With r2SCAN+rVV10, we obtain for V3Mo3Ge2 (R32, No. 155) an atomic volume of 14.0 Å^3/atom.
With r²SCAN, we obtain for MoNi9Ga2 (P4/mmm, No. 123) an atomic volume of 11.2 Å^3/atom.
Calculations on La2Sn2O7 (P21/c) with r²SCAN yield an atomic volume of 17.3 Å^3/atom.
With r²SCAN, we obtain for AlTiN2 (P4/mmm, No. 123) an atomic volume of 9.0 Å^3/atom.